Simulation summary

With PBEsol, we obtain for KMg2GaO4 in I-42m a V/N of 13 Å³ per atom.
Calculations on BaSrCdAs2 in Cmc21 with r2SCAN yield a conduction-band effective mass of 0.15 m₀.
With optB86b-vdW, we obtain for Rb2CAs2 in C2/m a V/N of 34 Å³ per atom.
Calculations on Ga3AlN2As2 in P3m1 with MN15-L yield a DOS within ~0.2 eV of E_F of 0.095 states/eV per atom.
With HSE06, we obtain for Ba2Cu3 in R-3m (remark: without LO-TO splitting) an ω_max(Γ) of 119 cm^-1.
Calculations on LuCuO2 in P63/mmc with DD-RSH-CAM yield a computed E_g (direct) of 5.193 eV.
Calculations on ilmenite-type NaNbO3 in R-3 (+2% biaxial strain in the (0001) plane) with PBEsol yield a strain energy E_s of 8.897 meV per atom and a mean in-plane stress σ_∥ (positive = tensile) of 5.431 GPa.
Calculations on Ca3AlO in Pm-3m with HSE06 (remark: doubtful: it includes the strain energy of another functional's geometry) yield a formation enthalpy of -1.3 eV per atom.
With HSE06, we obtain for Mn3Pb in Pm-3m (remark: not the ground state) a magnetization M of 3.4 Bohr magnetons per atom.
Calculations on Ga2SSe2 in Cc with PBEsol yield a harmonic mean of the directional hole effective masses of 0.455 m₀, a polycrystalline shear modulus in the Voigt-Reuss-Hill approximation of 22.42 GPa, a VRH Young's modulus of 54.63 GPa, a Voigt-Reuss-Hill Poisson ratio ν_VRH of 0.218 and an aggregate compressional wave velocity V_P of 3.662 km/s.
With PET-OMAD-S (machine-learned potential), we obtain for InAl4P5 in R3m (+1% biaxial strain parallel to (0001)) a strain energy E_s of 2.198 meV per atom and a mean in-plane stress σ_∥ (positive = tensile) of 1.613 GPa.
Calculations on AlBN2 in R3m (shear strain of +1.5% between the [1-100] and [0001] directions) with LDA yield a computed E_g (direct) of 3.737 eV.